At the RPBE ΔSCF on r²SCAN+rVV10 geometries level, a P atom (bonded to 3 O and C) of intact adsorbed BuPO3H2 on clean (110) surface of molybdenum (coverage 0.65 per nm²) (remark: not checked against measurements) shows a core-level P 2p3/2 binding-energy shift (relative to P bonded to 3 O and C in gaseous BuPO3H2, after adding the adsorbate-free surface's work function) of -0.33 eV.